Task: estimate the r2SCAN with HSE06 band edges result for a H$_\text{O}$ center in cuprite (dicopper oxide) (remark: such peaks were too low in GaN; this method missed its lab check on levels).
Answer: luminescence band maximum for radiative capture of a hole by the defect with charge 0 0.97 eV

Task: estimate the r2SCAN result for interstitial O$_2$ in an amorphous In–Ga–Zn oxide with atomic ratio In:Ga:Zn = 1:3:6 (charge -2, as a peroxide ion, with O bonded to Zn at 1.93 Å, Zn at 2.20 Å, Zn at 2.44 Å, and O bonded to Ga at 2.02 Å, Zn at 2.17 Å, Zn at 2.19 Å) (remark: a learned potential made the glass).
Answer: interatomic distance in the O–O bond 1.507 angstrom, harmonic wavenumber of the highest localised defect vibration (host immobilised) 831 cm-1 and mean Bader charge on those oxygen atoms -0.72 e